First-principles data

Within MEAM (force field), the (10-10) surface plane of wurtzite aluminum nitride in #186 (13.6 Å thick) is found to have a surface energy γ of 1.61 J/m2.
The (10-10) surface plane of PdAu in #166 (6.5 Å thick) was studied in revPBE (remark: doubtful: it includes the strain energy of another functional's geometry), where its surface energy γ equals 1.15 J/m2.
Within PET-MAD-S 1.6 (machine-learned potential), the (111) surface plane of body-centered cubic gold (5.6 Å thick) is found to have a surface energy γ of 0.69 J/m2. In the lab, Au (fcc, Fm-3m) shows a mean surface energy of 1.4 J/m².
Within r²SCAN, the (10-10) surface plane of magnesium sulfide in #186 (6.9 Å thick) (remark: doubtful: it includes the strain energy of another functional's geometry) is found to have a surface energy γ of 0.70 J/m2.
The (0001) surface of dhcp Pd in P63/mmc (11.3 Å film) was studied in GGA-PBE (remark: doubtful: it includes the strain energy of another functional's geometry), where its surface energy γ equals 1.24 J/m2. In experiments on Pd (fcc, Fm-3m), the mean surface energy is 2.1 J/m².
The (001) surface plane of FeMoSi₂ in #4 (14.0 Å thick) was studied in GGA-PBE (remark: doubtful: it includes the strain energy of another functional's geometry), where its surface energy γ equals 2.38 J/m2.
Within PET-MAD-S 1.6 (machine-learned potential), the (11-20) surface plane of yttrium disilicide in #191 (4.1 Å thick) is found to have a surface energy γ of 0.90 J/m2.
The (11-20) surface plane of Tl₃Cl₂I in #187 (9.2 Å thick) was studied in GGA-PBEsol (remark: doubtful: it includes the strain energy of another functional's geometry), where its surface energy γ equals 0.11 J/m2.
Within DFT-LDA, the (110) surface plane of RuCuAl in #216 (9.9 Å thick) (remark: doubtful: it includes the strain energy of another functional's geometry) is found to have a surface energy γ of 0.24 J/m2.
Within GGA-PBE, the (111) surface of Ru3Pt in Pm-3m (6.6 Å film) (remark: doubtful: it includes the strain energy of another functional's geometry) is found to have a surface energy γ of 2.19 J/m2.
Within GGA-PBE, the (010) surface plane of GeSiO₄ in #65 (9.2 Å thick) is found to have a surface energy γ of 1.04 J/m2.
The (100) surface plane of orthorhombic magnesium silicon nitride (5.3 Å thick) was studied in MACE-MPA-0 (machine-learned potential), where its surface energy γ equals 1.87 J/m2.
The (100) surface plane of Cd₃SeS₂ in #44 (8.4 Å thick) was studied in r²SCAN, where its surface energy γ equals 0.41 J/m2.
Within MACE-MPA-0 (machine-learned potential), the (110) surface plane of rock-salt hafnium nitride (4.8 Å thick) is found to have a surface energy γ of 2.54 J/m2.
Within GGA-PBEsol, the (001) surface plane of S-MgCuAl₂ (14.1 Å thick) is found to have a surface energy γ of 1.58 J/m2.
Within GGA-PBE, the (010) surface plane of Ta₅WC₆ in #65 (6.7 Å thick) is found to have a surface energy γ of 1.51 J/m2.
The (11-20) surface plane of ZrTaC₂ in #166 (8.0 Å thick) was studied in GGA-PBE (remark: doubtful: it includes the strain energy of another functional's geometry), where its surface energy γ equals 3.29 J/m2.
Within PET-OMat-S (machine-learned potential), the (100) surface of Co2NiSi6 in Immm (3.8 Å film) is found to have a surface energy γ of 1.52 J/m2.
Within r²SCAN+SOC, the (11-20) surface plane of TiHfCN in #160 (9.4 Å thick) (remark: doubtful: it includes the strain energy of another functional's geometry) is found to have a surface energy γ of 3.37 J/m2.
Within MACE-MPA-0 (machine-learned potential), the (10-10) surface of CuO in P63mc (5.4 Å film) is found to have a surface energy γ of 0.41 J/m2.
Within GGA-PBE, the (11-20) surface plane of Ga₂AsSb in #156 (10.6 Å thick) is found to have a surface energy γ of 0.37 J/m2.
The (010) surface plane of Al₃NPSb in #8 (7.3 Å thick) was studied in GGA-PBEsol, where its surface energy γ equals 0.63 J/m2.
The (11-20) surface plane of ZrTi₂ in #187 (11.7 Å thick) was studied in DFT-LDA (remark: doubtful: it includes the strain energy of another functional's geometry), where its surface energy γ equals 2.08 J/m2.
Within GGA-PBEsol, the (11-20) surface plane of AlB2-type molybdenum diboride (9.1 Å thick) is found to have a surface energy γ of 2.51 J/m2.
The (11-20) surface plane of In₂Ga₃As₅ in #160 (4.1 Å thick) was studied in GGA-PBEsol, where its surface energy γ equals 0.48 J/m2.
The (10-10) surface plane of 2H-silver (9.9 Å thick) was studied in EAM (force field), where its surface energy γ equals 0.66 J/m2. Measurements on Ag (Fm-3m) find a mean surface energy of 1.12 J/m² (solid at melting point).
The (100) surface of YScPb in I4/mmm (6.7 Å film) was studied in PET-OMat-S (machine-learned potential), where its surface energy γ equals 1.02 J/m2.
The (11-20) surface plane of lithium indium telluride in #156 (4.5 Å thick) was studied in GGA-PBEsol, where its surface energy γ equals 0.23 J/m2.
The (110) surface plane of BaCa in #221 (16.4 Å thick) was studied in GGA-PBEsol, where its surface energy γ equals 0.41 J/m2.
The (11-20) surface of Hg2AsI in R3m (8.9 Å film) was studied in PET-OMat-S (machine-learned potential), where its surface energy γ equals 0.02 J/m2.
Within GGA-PBE, the (0001) surface of hcp Fe in P63/mmc (3.8 Å film) (remark: doubtful) is found to have a surface energy γ of 2.75 J/m2. Experimentally, Fe (Im-3m) has a mean surface energy of 2.1 J/m² (generally measured just below the melting point).
The (100) surface plane of Pd₂GeSi in #31 (5.2 Å thick) was studied in GGA-PBE, where its surface energy γ equals 1.10 J/m2.